Calculated properties

CdHg2Zn2S5 (I-4m2) was studied in Stillinger-Weber (force field), where its shear modulus (Hill average) equals 25.02 GPa, its Young's modulus (Hill average) equals 67.38 GPa, its elastic constant C11 equals 124.5 GPa, its elastic constant C12 equals 45.08 GPa, its elastic constant C13 equals 55.56 GPa and its elastic constant C33 equals 98.49 GPa.

Within PET-OMAD-S (machine-learned potential), RbLiCaTe2 (I-4m2) is found to have a shear modulus (Hill average) of 5.32 GPa, a Young's modulus (Hill average) of 14.21 GPa, an elastic constant C11 of 29.27 GPa, an elastic constant C12 of 8.99 GPa, an elastic constant C13 of 7.27 GPa and an elastic constant C33 of 24.23 GPa.

Sr3OS2 (P-3m1) was studied in SevenNet-l3i5 (machine-learned potential), where its shear modulus (Hill average) equals 30.66 GPa, its Young's modulus (Hill average) equals 77.65 GPa, its elastic constant C11 equals 89.72 GPa, its elastic constant C12 equals 41.81 GPa, its elastic constant C13 equals 35.21 GPa and its elastic constant C33 equals 94.24 GPa.

MoTa2NbC4 (Pmmm) was studied in PET-OMAD-S (machine-learned potential), where its shear modulus (Hill average) equals 146.8 GPa, its Young's modulus (Hill average) equals 379.1 GPa, its Poisson's ratio (Hill average) equals 0.291, its longitudinal speed of sound in a polycrystal equals 6.573 km/s, its transverse speed of sound in a polycrystal equals 3.567 km/s and its elastic Debye temperature equals 536.5 K.

Within MACE-MPA-0 (machine-learned potential), Hf2CO (P4/mmm) is found to have a shear modulus (Hill average) of 127.9 GPa, a Young's modulus (Hill average) of 328.4 GPa, an elastic constant C11 of 435.5 GPa, an elastic constant C12 of 185.9 GPa, an elastic constant C13 of 127.7 GPa and an elastic constant C33 of 531.2 GPa.

Ru4Ni3PdP4 (P-43m) was studied in GGA-PBEsol, where its shear modulus (Hill average) equals 95.83 GPa, its Young's modulus (Hill average) equals 254.0 GPa, its highest zone-centre vibration of the computed cell equals 464.3 cm⁻¹, its energy of mixing from RuPdP and RuNiP in the F-43m structure equals 14.54 meV/atom, its Poisson's ratio (Hill average) equals 0.325 and its longitudinal speed of sound in a polycrystal equals 6.551 km/s.

Within MACE-MPA-0 (machine-learned potential), HfRu2Si2 (I4/mmm) is found to have a shear modulus (Hill average) of 67.39 GPa, a Young's modulus (Hill average) of 181.8 GPa, an elastic constant C11 of 302.4 GPa, an elastic constant C12 of 146.8 GPa, an elastic constant C13 of 146.2 GPa and an elastic constant C33 of 325.9 GPa.

Within PET-OMAD-S (machine-learned potential), Cu3PSe4 (copper selenophosphate) (P-43m) is found to have a shear modulus (Hill average) of 27.81 GPa, a Young's modulus (Hill average) of 74.03 GPa, an elastic constant C11 of 95.92 GPa, an elastic constant C12 of 61.56 GPa, an elastic constant C44 of 38.40 GPa and a Poisson's ratio (Hill average) of 0.331.

PrNiSi (P4/nmm) was studied in SevenNet-0 (machine-learned potential), where its shear modulus (Hill average) equals 11.01 GPa, its Young's modulus (Hill average) equals 30.67 GPa, its elastic constant C11 equals 91.86 GPa, its elastic constant C12 equals 18.42 GPa, its elastic constant C13 equals 39.77 GPa and its elastic constant C33 equals 54.14 GPa.

HfZr3S3Se5 (P3m1) was studied in MACE-MPA-0+D3(BJ) (machine-learned potential), where its shear modulus (Hill average) equals 23.60 GPa, its Young's modulus (Hill average) equals 58.59 GPa, its elastic constant C11 equals 123.1 GPa, its elastic constant C12 equals 20.92 GPa, its elastic constant C13 equals 9.39 GPa and its elastic constant C33 equals 49.31 GPa.

Y2Cl2I3Br (P1) was studied in PET-OMat-S+D3(BJ) (machine-learned potential), where its shear modulus (Hill average) equals 4.30 GPa, its Young's modulus (Hill average) equals 11.29 GPa, its highest zone-centre vibration of the computed cell equals 252.7 cm⁻¹, its energy of mixing from YClBr2 and YClI2 in the C2/m structure equals 1.705 meV/atom and its Poisson's ratio (Hill average) equals 0.312.

CaYCuZn (F-43m) was studied in PET-OMat-S (machine-learned potential), where its shear modulus (Hill average) equals 23.03 GPa, its Young's modulus (Hill average) equals 59.68 GPa, its elastic constant C11 equals 68.79 GPa, its elastic constant C12 equals 38.61 GPa, its elastic constant C44 equals 30.58 GPa and its Poisson's ratio (Hill average) equals 0.296.

La7Tl (Fm-3m) was studied in SevenNet-0 (machine-learned potential), where its shear modulus (Hill average) equals 3.25 GPa, its Young's modulus (Hill average) equals 9.38 GPa, its elastic constant C11 equals 32.30 GPa, its elastic constant C12 equals 25.10 GPa, its elastic constant C44 equals 3.04 GPa and its Poisson's ratio (Hill average) equals 0.443.

Within PET-OMat-S (machine-learned potential), CaAgGa2Si (Imm2) is found to have a shear modulus (Hill average) of 23.66 GPa, a Young's modulus (Hill average) of 62.70 GPa, a Poisson's ratio (Hill average) of 0.325, a longitudinal speed of sound in a polycrystal of 4.163 km/s, a transverse speed of sound in a polycrystal of 2.120 km/s and an elastic Debye temperature of 261.0 K.

Ba2SeF2 (I4/mmm) was studied in PET-MAD-S 1.6+D3(BJ) (machine-learned potential), where its shear modulus (Hill average) equals 23.79 GPa, its Young's modulus (Hill average) equals 61.15 GPa, its elastic constant C11 equals 100.0 GPa, its elastic constant C12 equals 13.95 GPa, its elastic constant C13 equals 26.65 GPa and its elastic constant C33 equals 92.05 GPa.

LaYSc2Au4Si4 (C2/m) was studied in PET-OMAD-S (machine-learned potential), where its shear modulus (Hill average) equals 46.90 GPa, its Young's modulus (Hill average) equals 122.2 GPa, its Poisson's ratio (Hill average) equals 0.302, its longitudinal speed of sound in a polycrystal equals 4.352 km/s, its transverse speed of sound in a polycrystal equals 2.316 km/s and its elastic Debye temperature equals 287.3 K.